Calculated properties

orthorhombic Hf0.5Zr0.5O2(100) slab supported on non-crystalline SiO2, model's 21 Hf atoms bonded to seven O in the orthorhombic Hf0.5Zr0.5O2 in a stack
functional: PBEsol on HSE06 geometries
remark: atoms' shifts narrowly missed their lab check; one small model of the interface; the alloy is an ordered stand-in; the frozen core made Hf's shifts 21% too large in test molecules
mean initial-state Hf 4f binding-energy shift (relative to the mean line inside the orthorhombic Hf0.5Zr0.5O2): -0.04 eV
lowest initial-state Hf 4f binding-energy shift (relative to the mean line inside the orthorhombic Hf0.5Zr0.5O2): -0.25 eV
highest initial-state Hf 4f binding-energy shift (relative to the mean line inside the orthorhombic Hf0.5Zr0.5O2): 0.26 eV

amorphous HfO2 layer between (001)-oriented Ti3AlC electrodes, model's 29 Hf atoms bonded to seven O in the amorphous HfO2 in a stack
functional: PBEsol on r2SCAN geometries
remark: atoms' shifts narrowly missed their lab check; one small model of the interface; the stack's own moments are left out; the shift's zero is unsure by a few tenths of an eV; the frozen core made Hf's shifts 21% too large in test molecules
average initial-state Hf 4f core-level shift relative to the mean line in amorphous HfO2 3 to 5.5 Å from the metal: 0.00 eV
lowest hafnium 4f core-level binding-energy shift (initial state) from the average over the amorphous HfO2 region 3 to 5.5 Å from the metal: -0.60 eV
maximum initial-state contribution to the Hf 4f binding-energy shift, measured from the mean line 3 to 5.5 Å into the amorphous HfO2 from the metal: 0.66 eV

(0001) GaN capped with HfO2, model's 10 Hf atoms bonded to six O in the amorphous HfO2 in a stack
functional: PBEsol on HSE06 geometries
remark: atoms' shifts narrowly missed their lab check; one small model of the interface; the frozen core made Hf's shifts 21% too large in test molecules
average initial-state Hf 4f core-level shift relative to the mean binding energy inside the amorphous HfO2: -0.12 eV
lower end of the range of initial-state Hf 4f binding energy shifts from the average line inside the amorphous HfO2: -0.43 eV
highest Hf 4f core-level BE shift excluding final-state effects, referenced to the mean line inside the amorphous HfO2: 0.16 eV

orthorhombic Hf0.5Zr0.5O2 between TiN(111) electrodes, model's 9 Hf atoms bonded to six O in the orthorhombic Hf0.5Zr0.5O2 in a stack
functional: PBEsol on r2SCAN geometries
remark: atoms' shifts narrowly missed their lab check; one small model of the interface; the stack's own moments are left out; the shift's zero is unsure by a few tenths of an eV; the frozen core made Hf's shifts 21% too large in test molecules
mean initial-state Hf 4f binding-energy shift (relative to the mean line 3 to 5.5 Å from the metal in the orthorhombic Hf0.5Zr0.5O2): -0.05 eV
lowest initial-state Hf 4f binding-energy shift (relative to the mean line 3 to 5.5 Å from the metal in the orthorhombic Hf0.5Zr0.5O2): -0.26 eV
highest initial-state Hf 4f binding-energy shift (relative to the mean line 3 to 5.5 Å from the metal in the orthorhombic Hf0.5Zr0.5O2): 0.08 eV

bilayer of a-HfO2 on top of a-In3GaZn2O8, model's 16 Hf atoms bonded to seven O in the amorphous HfO2 in a stack
functional: PBEsol on HSE06 geometries
remark: atoms' shifts narrowly missed their lab check; one small model of the interface; the frozen core made Hf's shifts 21% too large in test molecules
average initial-state Hf 4f core-level shift relative to the mean binding energy inside the amorphous HfO2: 0.11 eV
lower end of the range of initial-state Hf 4f binding energy shifts from the average line inside the amorphous HfO2: -0.47 eV
highest Hf 4f core-level BE shift excluding final-state effects, referenced to the mean line inside the amorphous HfO2: 0.44 eV

amorphous HfO2 layer between (001)-oriented TaN electrodes, model's 7 Hf atoms bonded to six O and one N in the amorphous HfO2 in a stack
functional: PBEsol on r2SCAN geometries
remark: atoms' shifts narrowly missed their lab check; one small model of the interface; the shift's zero is unsure by a few tenths of an eV; the frozen core made Hf's shifts 21% too large in test molecules
average initial-state Hf 4f core-level shift relative to the mean line in amorphous HfO2 3 to 5.5 Å from the metal: -0.20 eV
lowest hafnium 4f core-level binding-energy shift (initial state) from the average over the amorphous HfO2 region 3 to 5.5 Å from the metal: -0.49 eV
maximum initial-state contribution to the Hf 4f binding-energy shift, measured from the mean line 3 to 5.5 Å into the amorphous HfO2 from the metal: 0.20 eV

amorphous HfO2 on amorphous SiO2, model's 23 Hf atoms bonded to six O in the amorphous HfO2 in a stack
functional: PBEsol on HSE06 geometries
remark: atoms' shifts narrowly missed their lab check; one small model of the interface; the frozen core made Hf's shifts 21% too large in test molecules
average initial-state Hf 4f core-level shift relative to the mean binding energy inside the amorphous HfO2: 0.00 eV
lower end of the range of initial-state Hf 4f binding energy shifts from the average line inside the amorphous HfO2: -0.38 eV
highest Hf 4f core-level BE shift excluding final-state effects, referenced to the mean line inside the amorphous HfO2: 0.68 eV